Computed values

## In2Si2TeS5, sheet
HSEsol results
remark: doubtful
electron affinity (EA): 4.27 eV

## Ba2AuSb (P4/mmm, tetragonal)
DFT (PBEsol) results
lattice parameter a: 5.685 Å
lattice constant c: 4.132 Å

## Hg3Zn5S6Se2 (P3m1, trigonal), neutral missing Se atom (v_Se) (site 1 of 2), pure-element reservoirs, 48-atom supercell
HSE06 hybrid DFT results
remark: doubtful: it includes the strain energy of another functional's geometry
energy of formation: 0.73 eV

## YRh2Zn4 (P42/mnm), (100) surface, 7.4 Å film
r2SCAN meta-GGA results
WF: 3.99 eV

## NaH3O2 (Pbca), sheet, 2 layers
HSE06+D3 results
remark: doubtful: two programs disagree under rVV10
conduction-band effective mass: 0.75 m_e

## double perovskite Sr2CoNbO6 (Fm-3m, cubic), neutral Li in an interstitial position (Li_i), 40-atom host supercell
DFT (PBEsol) results
remark: doubtful
total spin moment m_s of the cell: 0.022 μB
largest atomic spin magnetic moment: 0.113 μB

## NbCrS5 (P21/m, monoclinic)
DFT (PBEsol) results
magnetization M: 0.37 μB/atom

## InGa2N2As (Imm2, orthorhombic), (010) slab, t_film = 7.3 Å
vdW-DF3-opt2 results
electronic DOS in a window of about ±0.2 eV centered on the Fermi energy: 0.194 states/eV per atom